DFT results

formula  symmetry  system  method  remark  result
AuLa2Pt2  P4/mbm, no. 127  neutral vacant lanthanum site, 30-atom cell  r2SCAN+SOC  -  density of states within about 0.4 eV of the Fermi level 0.479 states/eV per atom
PdTlYb  P31m, no. 157  substitutional zinc on the thallium site, 1 in 9  r2SCAN+SOC  doubtful  density of states within about 0.4 eV of the Fermi level 3.312 states/eV per atom
C2Hf3N5Nb4  P1, no. 1  substitutional selenium on the nitrogen site (site 3 of 5), 1 in 10  HSEsol  doubtful: the cells may differ in a second way, such as a distortion that only some of them made, so their differences needn't come from the stated change  density of states within about 0.4 eV of the Fermi level 0.217 states/eV per atom
Cu3Pt  R-3m, no. 166  substitutional zinc on the copper site (site 2 of 4), 16.7% Zn  GGA-PBEsol  -  density of states within about 0.4 eV of the Fermi level 0.361 states/eV per atom
Pt3SSe2Te3  Cm, no. 8  neutral vacant selenium site (site 2 of 2), 27-atom cell  HSE06  -  density of states within about 0.4 eV of the Fermi level 0.223 states/eV per atom
Ba6PdN  R-3  -  AM05  -  density of states within about 0.4 eV of the Fermi level 0.862 states/eV per atom
CaGaPt  P-6m2, no. 187  neutral boron interstitial defect, 36-atom cell  GGA-PBEsol  -  density of states within about 0.4 eV of the Fermi level 0.546 states/eV per atom
Pt3NiAl4  P4/mmm  neutral Ni vacancy, 32-atom cell  r2SCAN+rVV10  -  density of states within about 0.4 eV of the Fermi level 0.365 states/eV per atom
Co3PtTi4  C2/m, no. 12  -  GGA-PBEsol  -  density of states within about 0.4 eV of the Fermi level 1.167 states/eV per atom
ordered Co5Mo0.5W0.5Si4  I4/mmm, no. 139  -  GGA-PBEsol  -  density of states within about 0.4 eV of the Fermi level 0.679 states/eV per atom; spin polarisation near the Fermi level -3.11 %; largest spin moment on one atom 0.503 μB; energy of mixing from Co5WSi4 and Co5MoSi4 in the P4/mmm structure -0.961 meV/atom
Fe5NiPt6  Cmmm, no. 65  -  HSE12s  -  density of states within about 0.4 eV of the Fermi level 0.271 states/eV per atom; spin polarisation near the Fermi level -31.29 %; largest spin moment on one atom 3.836 μB
Si2Zr  C2/c, no. 15  substitutional tin on the zirconium site, 1 in 10  OFR2  -  density of states within about 0.4 eV of the Fermi level 0.256 states/eV per atom